First-principles data

At the r2SCAN+rVV10 with HSE06 band edges level, a film of GeF<sub>2</sub>(101) on hexagonal BN(0001) shows a valence offset (film less substrate) of -0.421 eV and a conduction offset (film less substrate) of -0.797 eV. At the r2SCAN+rVV10 with HSE06 band edges level, a film of InN(11-20) on CuGaSe<sub>2</sub>(101) shows a valence offset (film less substrate) of -0.844 eV and a conduction offset (film less substrate) of -1.52 eV. At the r2SCAN+rVV10 with HSE06 band edges level, a film of orthorhombic SrZrO<sub>3</sub>(001) on InGaP<sub>2</sub>(100) [zincblende (110)] shows a valence offset (film less substrate) of -2.88 eV and a conduction offset (film less substrate) of 0.638 eV. At the r2SCAN+rVV10 with HSE06 band edges level, a film of PdF<sub>4</sub>(010) on Si<sub>2</sub>N<sub>2</sub>O(110) shows a valence offset (film less substrate) of -1.14 eV and a conduction offset (film less substrate) of -4.83 eV. At the r2SCAN+rVV10 with HSE06 band edges level, a film of In<sub>2</sub>Ge<sub>2</sub>O<sub>7</sub>(110) on TiO<sub>2</sub>(100) [P4<sub>2</sub>/mnm] shows a valence offset (film less substrate) of -0.653 eV and a conduction offset (film less substrate) of -0.150 eV. At the r2SCAN+rVV10 with HSE06 band edges level, a film of SrSb<sub>2</sub>O<sub>6</sub>(10-12) on Si(100) shows a valence offset (film less substrate) of -3.93 eV and a conduction offset (film less substrate) of -0.193 eV. Experimentally, the interface of ZnO with Al2O3 has a valence band offset of 0 eV (in size, ZnO is Al-doped). According to r2SCAN+rVV10 with HSE06 band edges, a film of ZnO(10-10) on rhombohedral Al<sub>2</sub>O<sub>3</sub>(01-12) has a valence offset (film less substrate) of 1.48 eV and a conduction offset (film less substrate) of -4.19 eV. According to r2SCAN+rVV10 with HSE06 band edges, a film of SrO<sub>2</sub>(001) on TeO<sub>3</sub>(01-12) has a valence offset (film less substrate) of 2.12 eV and a conduction offset (film less substrate) of 3.67 eV. At the r2SCAN+rVV10 with HSE06 band edges level, a film of YPO<sub>4</sub>(100) on SrIn<sub>2</sub>P<sub>2</sub>(0001) shows a valence offset (film less substrate) of -4.50 eV and a conduction offset (film less substrate) of 2.37 eV. According to r2SCAN+rVV10 with HSE06 band edges, Fd-3m ZnAl2O4(100) on Fm-3m CoO(100) has a valence offset (film less substrate) of -3.43 eV and a conduction offset (film less substrate) of -1.00 eV. According to r2SCAN+rVV10 with HSE06 band edges, a film of ZnTe(110) on NbRuSb(110) has a valence offset (film less substrate) of -0.825 eV and a conduction offset (film less substrate) of 0.215 eV. At the r2SCAN+rVV10 with HSE06 band edges level, a film of BaTi<sub>2</sub>O<sub>5</sub>(10-1) on Ge(110) shows a valence offset (film less substrate) of -3.17 eV and a conduction offset (film less substrate) of -0.270 eV. At the r2SCAN+rVV10 with HSE06 band edges level, a film of InGaP<sub>2</sub>(100) [zincblende (110)] on tetragonal BaTiO<sub>3</sub>(110) shows a valence offset (film less substrate) of 3.17 eV and a conduction offset (film less substrate) of 1.67 eV. According to r2SCAN+rVV10 with HSE06 band edges, a film of SiC(110) [F-43m] on SnO<sub>2</sub>(110) has a valence offset (film less substrate) of 1.33 eV and a conduction offset (film less substrate) of 0.705 eV. At the r2SCAN+rVV10 with HSE06 band edges level, P42/mnm MgSb2O6(001) on R-3 BaSnF6(01-12) shows a valence offset (film less substrate) of 3.23 eV and a conduction offset (film less substrate) of -1.25 eV. At the r2SCAN+rVV10 with HSE06 band edges level, a film of Sb<sub>2</sub>Te<sub>2</sub>Se(0001) on Bi<sub>2</sub>GeTe<sub>4</sub>(0001) shows a valence offset (film less substrate) of 0.338 eV and a conduction offset (film less substrate) of 0.201 eV. At the r2SCAN+rVV10 with HSE06 band edges level, a film of PtS(101) on SnO<sub>2</sub>(100), lattice match 2 shows a valence offset (film less substrate) of 2.51 eV and a conduction offset (film less substrate) of 1.22 eV. At the r2SCAN+rVV10 with HSE06 band edges level, a film of TiS<sub>3</sub>(001) on TlI(010) shows a valence offset (film less substrate) of -0.611 eV and a conduction offset (film less substrate) of -1.77 eV. At the r2SCAN+rVV10 with HSE06 band edges level, a film of AuI(001) on YVO<sub>4</sub>(110) shows a valence offset (film less substrate) of 3.59 eV and a conduction offset (film less substrate) of 1.24 eV. According to r2SCAN+rVV10 with HSE06 band edges, a film of KNdTe<sub>2</sub>(0001) on Tl<sub>2</sub>O(0001) (remark: 4f levels left out) has a valence offset (film less substrate) of 1.24 eV and a conduction offset (film less substrate) of 1.87 eV. According to r2SCAN+rVV10 with HSE06 band edges, a film of Cu<sub>2</sub>ZnSnS<sub>4</sub>(001) on Cu<sub>2</sub>ZnGeSe<sub>4</sub>(001), lattice match 2 has a valence offset (film less substrate) of -0.0371 eV and a conduction offset (film less substrate) of 0.497 eV. At the r2SCAN+rVV10 with HSE06 band edges level, a film of Na<sub>2</sub>Te(110) on Y<sub>2</sub>Ti<sub>2</sub>O<sub>7</sub>(110) shows a valence offset (film less substrate) of 2.54 eV and a conduction offset (film less substrate) of 0.755 eV. At the r2SCAN+rVV10 with HSE06 band edges level, R-3m B6P(0001) on P63/mmc MoTe2(0001) shows a valence offset (film less substrate) of -1.79 eV and a conduction offset (film less substrate) of 0.200 eV. At the r2SCAN+rVV10 with HSE06 band edges level, a film of Ge(100) on LiCl(100) shows a valence offset (film less substrate) of 3.53 eV and a conduction offset (film less substrate) of -3.70 eV. According to r2SCAN+rVV10 with HSE06 band edges, a film of cubic CdS(110) on Pb<sub>2</sub>OClF(001), lattice match 2 has a valence offset (film less substrate) of 0.663 eV and a conduction offset (film less substrate) of -0.563 eV. At the r2SCAN+rVV10 with HSE06 band edges level, a film of BeTe(110) on WSe<sub>2</sub>(0001) shows a valence offset (film less substrate) of -0.384 eV and a conduction offset (film less substrate) of 0.585 eV. According to r2SCAN+rVV10 with HSE06 band edges, a film of rhombohedral BaTiO<sub>3</sub>(11-20) on CuBSe<sub>2</sub>(101) has a valence offset (film less substrate) of -3.07 eV and a conduction offset (film less substrate) of -1.74 eV. According to r2SCAN+rVV10 with HSE06 band edges, a film of Sb<sub>2</sub>Se<sub>3</sub>(100) on rhombohedral BaTiO<sub>3</sub>(11-20) has a valence offset (film less substrate) of 1.54 eV and a conduction offset (film less substrate) of -0.787 eV. At the r2SCAN+rVV10 with HSE06 band edges level, a film of hexagonal MoS<sub>2</sub>(0001) on InP(110), lattice match 3 shows a valence offset (film less substrate) of -0.0745 eV and a conduction offset (film less substrate) of -0.0102 eV. According to r2SCAN+rVV10 with HSE06 band edges, P41212 TeO2(100) on Pna21 BeSiN2(010), fit 2 has a valence offset (film less substrate) of 0.272 eV and a conduction offset (film less substrate) of -2.10 eV. At the r2SCAN+rVV10 with HSE06 band edges level, a film of GeS(001) on CdCN<sub>2</sub>(01-12) shows a valence offset (film less substrate) of 0.240 eV and a conduction offset (film less substrate) of -1.67 eV. According to r2SCAN+rVV10 with HSE06 band edges, a film of trigonal Pr<sub>2</sub>O<sub>3</sub>(0001) on TiO<sub>2</sub>(110) [P4<sub>2</sub>/mnm] (remark: 4f levels left out) has a valence offset (film less substrate) of 0.515 eV and a conduction offset (film less substrate) of 2.34 eV.